| formula | symmetry | method | remark | excess enthalpy over a mechanical mixture of P4̄3m Zn₄OS₃ and P4̄3m Zn₄OTe₃ [meV atom⁻¹] |
|---|---|---|---|---|
| Zn4OTeS2 | P-42m | LDA | doubtful: it includes the strain energy of another functional's geometry | 47.27 |